According to isotropic Eliashberg theory in PBEsol, NaCl-type MoH has an isotropic Eliashberg T$_c$ of 9.7 K.
At the r²SCAN level, rhombohedral BaThN$_2$ (R$\bar{3}$m, No. 166) shows a crystal density of 8.29 g cm⁻³, an energy relative to the most stable decomposition products of 28 meV/atom and a cohesive energy of 5.79 eV/atom.
At the r²SCAN, of the electrons alone, at long wavelengths level, RbNa2Nb3O9 (P3c1) shows a birefringence Δn of 0.089 and an optical refractive index of 2.210.
According to r²SCAN, TiMoSn (Cmcm) has a crystal density of 8.28 g cm⁻³, a cohesive energy of 4.66 eV/atom and a DOS(E$_F$) of 0.432 per eV per atom.
At the r²SCAN level, monoclinic MgBCH (P2/m, No. 10) shows a crystal density of 2.12 g cm⁻³, an energy relative to the most stable decomposition products of 14 meV/atom and a cohesive energy of 4.69 eV/atom.
At the DD-r²SCANH with spin-orbit coupling level, cubic LiZnN (F$\bar{4}$3m, No. 216) shows a minimum direct energy gap less the fundamental gap with the dielectric-dependent hybrid DD-r²SCANH of 0.00 eV.
According to r²SCAN, tetragonal BaPtSn$_3$ (I4mm, No. 107) has a planar-surface α$_s$ of 42 %, a localised surface plasmon Q factor (−ε$_1$/ε$_2$) for 532 nm light of 0.11, a reflectivity R(λ = 532 nm) of 56 %, a visible light transmittance of a film 10 nm thick of 21 % and a reflectance contrast between polarisations at 532 nm of 2 points.
According to r²SCAN+rVV10, TcAlSi (P4/nmm) has a crystal density of 6.36 g cm⁻³, an energy relative to the most stable decomposition products of -136 meV/atom and a cohesive energy of 5.75 eV/atom.
At the r²SCAN+rVV10 level, orthorhombic YZn$_{10}$Al$_2$ (Immm, No. 71) shows a crystal density of 6.72 g cm⁻³, an energy relative to the most stable decomposition products of 8 meV/atom, a cohesive energy of 2.41 eV/atom and a DOS(E$_F$) of 0.20 per eV per atom.
According to r²SCAN+U, trigonal KNiIO$_6$ (P312, No. 149) has a maximum phonon frequency ω$_{max}$ at the Gamma point (no NAC) of 710 cm⁻¹, a position of the strongest Raman peak of 603 cm⁻¹, an absolute Raman efficiency of the dominant line at wavenumbers greater than 50 cm⁻¹ of 1703.9 10⁻⁹ per cm and steradian, a differential Raman cross-section per unit volume summed over all non-LO lines above 50 cm⁻¹ of 4151.4 10⁻⁹ per cm and steradian and an area of the strongest Raman peak normalized to the total area above 50 cm⁻¹ (LO phonons omitted) of 41 %.
According to r²SCAN, tetragonal CuAlSn$_2$P$_4$ (I$\bar{4}$, No. 82) has an average volume per atom of 22.0 Å^3/atom.
At the r²SCAN level, cubic NbW (Pm$\bar{3}$m, No. 221) shows an average volume per atom of 16.8 Å^3/atom.
At the r²SCAN+rVV10 level, KAlH2F2 (P4/mbm) shows a formation energy from the elements of -1.94 eV/atom.
According to r²SCAN, Li2Lu4YCu3 (P4/mmm) has a crystal density of 7.81 g cm⁻³, an energy relative to the most stable decomposition products of 77 meV/atom, a cohesive energy of 3.72 eV/atom and a DOS(E$_F$) of 0.59 per eV per atom.
According to DD-r²SCANH with spin-orbit coupling, tetragonal RaHI (P4/nmm, No. 129) has a computed electronic band gap of 4.61 eV.
At the r²SCAN level, inverse spinel Mg$_2$TiO$_4$ (Imma, No. 74) shows a crystal density of 3.56 g cm⁻³, an energy relative to the most stable decomposition products of 26 meV/atom and a cohesive energy of 5.92 eV/atom. Measurements on Mg2TiO4 (Fd-3m) find a density of 3.53 g/cm³ (298 K).
According to r²SCAN, of the electrons alone, at long wavelengths, tetragonal ordered Ga$_2$Ge$_{0.5}$Si$_{0.5}$S (I$\bar{4}$, No. 82) has an optical refractive index of 3.262 and a birefringence Δn of 0.139.
According to r²SCAN, rhombohedral Cs$_2$LaYS$_4$ (R$\bar{3}$m, No. 166) has a formation energy from the elements of -2.15 eV/atom.
According to r²SCAN+D4, averaged at 300 K, HfSb2O6 (P3) has a mean hole effective mass m$_h$* of 0.64 m_0.
At the r²SCAN level, BaRuB (P4/nmm) (no spin) shows an average volume per atom of 26.8 Å^3/atom.
At the r²SCAN, of the electrons alone, at long wavelengths level, tetragonal CdZnGeSe$_4$ (I$\bar{4}$, No. 82) shows a birefringence Δn of 0.046 and an optical refractive index of 2.663.
According to r²SCAN with independent particles and HSE06's gap, at 1550 nm, NbS2ICl (P-1) (gap: HSE06, wavelength: 1550, thickness: 500) has a refractive index at 1550 nm (for photon energies below the direct gap) of 2.54 and a double refraction at 1550 nm (if that is longer than the direct-gap wavelength) of 0.252.
According to PBEsol, with HSE06's band energies, BaCN2 (I4/mcm) (carriers: electrons) has an electron mobility μ$_e$ along the most favorable axis, from full electron–phonon matrix elements of 37 cm²/Vs, an electron mobility perpendicular to the c axis in a tetragonal, trigonal or hexagonal crystal of 18 cm²/Vs, a mobility of electrons along the unique axis c of a uniaxial crystal of 37 cm²/Vs, a product of the electron mobility and the 3/2 power of the relative DOS effective mass of 18 cm²/Vs, an electron transport lifetime τ$_{tr}$ of 9 fs and an acoustic-phonon resistivity share ρ$_{ac}$/ρ for electrons (nearest 5%) of 5 %.
According to r²SCAN, NASICON Na$_4$Zr$_2$Si$_3$O$_{12}$ has a static dielectric constant ε$_0$ of 11.9.